Calculated properties

bare Cu(110) surface, recoil ejection of Cu from the surface, kick 25° from the outward normal at a random open azimuth to the Cu atom, which has 7 Cu-Cu bonds to the surface and is outermost, 0.72 nm² cell at 0 K, one trajectory after a recoil of 6.516 eV | r2SCAN molecular dynamics | kinetic energy of Cu along the surface normal at t = 13.26 fs 4.93 eV | kinetic energy of Cu along the surface normal at t = 26.16 fs 4.23 eV | kinetic energy of Cu along the surface normal at t = 42.32 fs 3.30 eV | kinetic energy of Cu along the surface normal at t = 57.3 fs 2.57 eV | kinetic energy of Cu along the surface normal at t = 78.98 fs 1.78 eV | kinetic energy of Cu along the surface normal at t = 102.49 fs 1.17 eV